First-principles data

CuIn2WO4 (P2/m); DFT (r2SCAN); volume per atom: 13.8 Å³/atom
BaZnO (barium zinc oxide) (#139); DFT (r2SCAN); formation energy from the elements: -1.54 eV/atom
LaCu2InO5 (P21/m); DFT (r2SCAN); formation energy from the elements: -1.78 eV/atom
BaYGe₂ (barium yttrium germanide) (#14), no spin; DFT (r2SCAN); crystallographic density D_x: 5.46 g/cc; cohesive energy per atom: 4.27 eV/atom; density of states at the Fermi level: 0.362 per eV per atom
Mg₂CrWO₆ (magnesium chromium tungsten oxide) (#1); r²SCAN+U; theoretical band gap E_g: 1.32 eV
Zn₂HfO₄ (zinc hafnium oxide) (#31); DFT (r2SCAN); volume per atom: 12.1 Å³/atom
As₂Se₃ (#60); DFT (r2SCAN); crystallographic density D_x: 3.94 g/cc; formation energy with respect to competing phases: 34 meV per atom; cohesive energy per atom: 2.77 eV/atom; vs measured: As2Se3 (amorphous): density = 4.6 g/cm³; As2Se3 (phase not stated): cohesive energy = 2.93 eV per atom (heats of formation)
AlP (aluminum phosphide) (#55); LAK; formation energy from the elements: -0.73 eV/atom; vs measured: AlP (zincblende, F-43m): formation enthalpy = -164.4 kJ/mol (298.15 K)
Sc₆MnNi intermetallic (#38); DFT (r2SCAN); crystallographic density D_x: 3.76 g/cc; formation energy with respect to competing phases: 27 meV per atom; cohesive energy per atom: 4.13 eV/atom; density of states at the Fermi level: 1.00 per eV per atom
ordered In₀.₂₅Al₀.₇₅N (#160); DFT (r2SCAN); crystallographic density D_x: 4.49 g/cc; formation energy with respect to competing phases: 107 meV per atom; cohesive energy per atom: 5.18 eV/atom
NbFeSn intermetallic (#216), double counting: fixed, bands: pbesol, kelvin: 600; PBEsol+DMFT at 600 K with a fixed double counting, paramagnetic; paramagnetic DMFT band gap: 0.0 eV; DMFT quasiparticle mass enhancement m*/m_b: 2.27; Sommerfeld constant per formula unit calculated within DMFT: 28.0 mJ/(mol K²); DMFT long-time local moment along one axis in the paramagnetic state, maximum over sites: 0.98 μB; maximum instantaneous local moment along a single axis (DMFT): 1.91 μB
Bi₂Cd₂Mn₃In₂Ga₂Te₈ (#25); r²SCAN+rVV10; shear modulus G: 13 GPa; Young's modulus (Y): 34 GPa